| compound | space group | case | method | remark | result |
|---|---|---|---|---|---|
| elemental ruthenium | P6₃/mmc | substitutional Pd solute on the Ru site at the (0001) deformation fault (I2) | PBEsol on r2SCAN geometries | not checked against measurements; the reference site may not be converged | E_seg at the site nearest the fault plane, negative for binding -0.375 eV |
| SiC | F-43m | Si on C's site at the extrinsic stacking fault on (111), charge 0 | r2SCAN | not checked against measurements | E_seg at the site nearest the fault plane, negative for binding -0.032 eV; Δγ per 1% of sites (dilute random solution estimate) 2.2 mJ/m² |
| single Ta-for-Co substitution 0.9 Å under the mixed Co–Si termination of CoSi(100) | - | - | RPBE on rescaled rev-vdW-DF2 geometries | the same calculation in rev-vdW-DF2 missed its lab check on pure metals | segregation energy ΔE_seg referenced to a like site 4.3 Å beneath the surface (negative values favour this site) -1.51 eV |
| Ge | Fd-3m | Sb on Ge's site at the intrinsic stacking fault on (111), charge 0, with its carrier, as in a heavily doped crystal | HSE06 on r2SCAN geometries (VASP) | not checked against measurements; the cell has little or no gap | E_seg at the site nearest the fault plane, negative for binding -0.070 eV |
| elemental rhodium | Fm3̄m | Si substituting for Rh at the unstable stacking fault for 1/6[112̄] slip on (111) | RPBE on r2SCAN geometries | not checked against measurements | E_seg at the site nearest the fault plane, negative for binding -0.135 eV |